First-principles data

Q: What does r2SCAN+rVV10 give for a (001) slab of gamma-MnO2 [C2/m, no. 12] (film 15.0 angstroms in thickness) (remark: not the ground state)?
A: The ionization potential (IP) is 7.35 eV.

Q: What does PET-OMAD-S+D3(BJ) (machine-learned potential) give for substitutional Cd on the Bi site (3-fold site) in laitakarite (Bi4Se3) (substituted fraction x = 1/16)?
A: The substitution energy E_sub is 0.67 eV.

Task: estimate the HSE12s result for a (100) slab of VSiSb [P4/nmm, no. 129] (film 5.3 angstroms in thickness) (remark: doubtful: it includes the strain energy of another functional's geometry).
Answer: specific surface energy 1.25 J/m²

Task: estimate the GGA-PBEsol result for Cd3HgZnS5 [R3m].
Answer: formation enthalpy -0.57 eV atom⁻¹

Task: estimate the r²SCAN result for a neutral missing Mo atom (next to 6 Mo and 6 Pt) in Pt4Mo5 [I4/mmm, no. 139] (supercell size: 27 atoms).
Answer: DOS within ~0.4 eV of E_F 0.839 states/eV per atom

Task: estimate the HSE result for a (11-20) slab of VBaAsO6 [P312, no. 149] (film 7.5 angstroms in thickness).
Answer: calculated E_g (direct) 3.271 eV

Q: What does GGA-PBEsol give for Ir2Fe [C2/m, no. 12] (remark: not the ground state)?
A: The compression modulus is 287 GPa.

Q: What does HSE03 give for CoRh2S4 [Fd-3m]?
A: The calculated band gap is 0.00 eV.

Q: What does r2SCANh give for substitutional Si on the As site (site 3 of 3) in Al7N2As5 [Cm, no. 8] (substituted fraction x = 1/10) (remark: doubtful)?
A: The total magnetic moment per cell is 0.000 Bohr magnetons and the maximum spin magnetic moment on a single atom is 0.000 Bohr magnetons.

Task: estimate the HSE result for Pb substituting for Ag (14-fold site) in SrAg6Sn2 [P4/mmm] (1 in 24).
Answer: DOS within ~0.4 eV of E_F 0.251 states/eV per atom

Task: estimate the GGA-PBEsol result for a (001) slab of ullmannite-type BiIrSe (film 6.3 angstroms in thickness).
Answer: specific surface energy 0.96 J/m²

Q: What does r²SCAN give for substitutional Cs on the Ba site in TaLaBa2O6 [R-3, no. 148] (dopant: Cs, 12.5%)?
A: The lattice constant a is 6.164 Å, the cell parameter along the c axis is 14.90 Å, the average bond length at the dopant site (3 nearest neighbors) is 2.993 Å and the relative variation of the volume per atom is 0.892 %.

Task: estimate the r2SCAN+D3(BJ) result for a (010) slab of NbHf4C2N3 [Cm, no. 8] (film 6.8 angstroms in thickness) (remark: doubtful).
Answer: DOS within ~0.2 eV of E_F 0.279 states/eV per atom

Task: estimate the GGA-PBEsol result for the (001) surface of GaTaO4 [C2/m] (19.1 Å film).
Answer: CBM depth below vacuum 3.38 eV

Q: What does r2SCAN+D3(BJ) give for a neutral Cd antisite on the Mg site in ordered Mg0.5Cd0.5O [Pmmn, no. 59] (pure-element reservoirs, 32-atom supercell) (remark: doubtful: it includes the strain energy of another functional's geometry)?
A: The defect formation energy is 3.72 eV.

Task: estimate the r2SCAN+SOC result for a (010) slab of TlAg2AsS4 [I222, no. 23] (film 16.9 angstroms in thickness) (remark: doubtful: it includes the strain energy of another functional's geometry).
Answer: specific surface energy 0.19 J/m²

Task: estimate the GGA-PBEsol result for a (010) slab of NiNaO2 [Pmmn, no. 59] (film 6.8 angstroms in thickness).
Answer: maximum spin magnetic moment on a single atom 0.374 Bohr magnetons

Q: What does HISS give for a (10-10) slab of TlBaSb [P6_3mc, no. 186] (film 12.6 angstroms in thickness)?
A: The ionization potential (IP) is 3.45 eV.

Task: estimate the GGA-PBEsol result for O substituting for F (site 1 of 2) in Li2TiF6 [P42/mnm] (8.33% O).
Answer: total magnetic moment per cell 1 Bohr magnetons and maximum spin magnetic moment on a single atom 0.708 Bohr magnetons

Q: What does HSEsol give for a (001) slab of CaSr6Ba2 [C2/m, no. 12] (film 11.9 angstroms in thickness)?
A: The DOS within ~0.2 eV of E_F is 1.285 states/eV per atom.

Task: estimate the BEEF-vdW result for a neutral interstitial O atom in Cu8Pt [I4/mmm, no. 139] (supercell size: 27 atoms).
Answer: DOS within ~0.4 eV of E_F 0.305 states/eV per atom

Task: estimate the HSE result for chalcopyrite InAgTe2.
Answer: calculated widest gap in the density of states around E_F 1.006 eV and calculated E_LUMO − E_HOMO 1.006 eV
In the lab, InAgTe2 (I-42d) shows a band gap of 0.97 eV (chalcopyrite, 300 K).

Task: estimate the GGA-PBEsol result for a (11-20) slab of BiNiTe [P3m1, no. 156] (film 16.0 angstroms in thickness).
Answer: WF 4.58 eV

Q: What does GGA-PBEsol give for Sn2Cu3Pd2Co [Pmmm, no. 47]?
A: The average distance from Pd to its 12 nearest neighbors is 2.715 Å.

Task: estimate the r2SCAN+SOC result for the (111) surface of UIr3 [Pm-3m] (4.6 Å film) (remark: doubtful: it includes the strain energy of another functional's geometry).
Answer: specific surface energy 2.22 J/m²

Q: What does LDA give for a neutral Fe interstitial in LaFeSi3 [I4mm] (25-atom cell, from the pure elements) (remark: doubtful: it includes the strain energy of another functional's geometry)?
A: The defect formation energy is 0.00 eV.

Task: estimate the GGA-PBEsol result for substitutional Rb on the Na site in NaSeAsS [Cc, no. 9] (substituted fraction x = 1/8).
Answer: calculated widest gap in the density of states around E_F 0.877 eV and calculated E_LUMO − E_HOMO 0.877 eV

Q: What does r2SCAN+SOC give for a neutral Ge vacancy in CaIr2Ge2 [I4/mmm] (25-atom cell)?
A: The DOS within ~0.4 eV of E_F is 0.416 states/eV per atom.

Task: estimate the MACE-MPA-0 (machine-learned potential) result for SnNi3 [Pmmn, no. 59].
Answer: formation enthalpy -0.17 eV atom⁻¹
In experiments on SnNi3 (LT, P63/mmc), the formation enthalpy is -99.6 kJ/mol (298 K, nominal composition Ni0.74Sn0.26, tin solution calorimetry).

Task: estimate the rVV10 result for Ti2MnTe6 [P-3m1].
Answer: DOS within ~0.4 eV of E_F 0.611 states/eV per atom, spin polarisation near the Fermi level -5.65 % and maximum spin magnetic moment on a single atom 2.998 Bohr magnetons

Q: What does WC give for a (110) slab of Al4Co3Mn [P4/mmm, no. 123] (film 6.0 angstroms in thickness)?
A: The magnetic moment per atom is 0.38 μB/atom.

Task: estimate the HISS result for a (010) slab of Zn2HgSSe2 [Cm, no. 8] (film 8.0 angstroms in thickness) (remark: doubtful: it includes the strain energy of another functional's geometry).
Answer: specific surface energy 0.32 J/m²